HSE06 hybrid DFT run on gahnite (zinc aluminate), Al-site Fe, 1 of 16 replaced finished: theoretical largest eigenvalue gap in the neighborhood of the Fermi level = 3.998 eV, theoretical gap between the highest occupied and lowest unoccupied levels = 3.998 eV, total spin moment per cell = 5 Bohr magnetons, largest local spin magnetic moment μ_spin = 4.170 Bohr magnetons